Calculated properties

| compound | symmetry | system | method | remark | result |
|---|---|---|---|---|---|
| PdNb2S4Se2 | #12 | - | r²SCAN+D3(BJ) | - | average interlayer distance d 5.941 Å |
| FrPbBi | #44 | (010)-oriented surface, 10.8 Å thick film | optPBE-vdW | - | EA 3.20 eV |
| Sc2Pt4SiGe | #38 | - | PET-OMAD-S (machine-learned potential) | - | bulk modulus B 174 GPa |
| IrRhNiAl3 | #156 | point defect Si_Al (next to 3 Ir, 2 Ni and 3 Rh), 1 out of 18 | r²SCAN+SOC | doubtful: it includes the strain energy of another functional's geometry | ΔE_sub 0.91 eV |
| La2Ni3Si2 | #12 | (110)-oriented surface, 10.4 Å thick film | DFT-r2SCAN | - | surface formation energy 1.32 J m⁻² |
| Ni12P5 | #2 | point defect V_P[0] (10-fold site), 34-atom host supercell, P-rich regime | DFT-HSE06 | doubtful: it includes the strain energy of another functional's geometry | E_form 2.38 eV |
| HfZrMoN3 | #187 | point defect V_Mo[0], 48-site supercell | DFT-r2SCAN | - | mean outward relaxation of the nearest neighbours around the defect 0.096 Å; maximum host-atom displacement Δr_max 0.126 Å |
| fluorite UO2 | - | point defect Cu_i[0], 24-atom host supercell, O-rich regime | DFT-r2SCAN | - | E_form 4.38 eV |